Simulation summary

At the PET-OMat-S (machine-learned potential) level, tetragonal In4GaSb5 (I-4) shows an atomic volume of 35.2 Å3/atom.